Compound, System, Functional, Result
(2×1)-reconstructed silicon (100) surface with one bromine atom bonded to each dimer atom, "recoil ejection of Br from the surface, kick along the outward normal to the Br atom, which has 1 Br-Si bond to the surface and is outermost, 1.18 nm² cell at 0 K, one trajectory after a recoil of 4.879 eV", r2SCAN molecular dynamics, atomic-sphere magnetic moment of the Br at t = 16.14 fs 0.00 Bohr magnetons; atomic-sphere magnetic moment of the Br at t = 34.81 fs 0.00 Bohr magnetons; atomic-sphere magnetic moment of the Br at t = 53.45 fs 0.00 Bohr magnetons; atomic-sphere magnetic moment of the Br at t = 81.28 fs 0.00 Bohr magnetons; atomic-sphere magnetic moment of the Br at t = 121.02 fs 0.46 Bohr magnetons
pristine Cu(111) after an uptake of 1.5 Br atoms nm⁻², "recoil ejection of Br from the surface, kick along the outward normal to the Br atom, which has 3 Br-Cu bonds to the surface and is outermost, 0.66 nm² cell at 0 K, one trajectory after a recoil of 3.488 eV", r2SCAN molecular dynamics, atomic-sphere magnetic moment of the Br at t = 21.04 fs 0.00 Bohr magnetons; atomic-sphere magnetic moment of the Br at t = 39.23 fs 0.00 Bohr magnetons; atomic-sphere magnetic moment of the Br at t = 65.46 fs 0.00 Bohr magnetons; atomic-sphere magnetic moment of the Br at t = 92.57 fs 0.00 Bohr magnetons; atomic-sphere magnetic moment of the Br at t = 134.42 fs 0.35 Bohr magnetons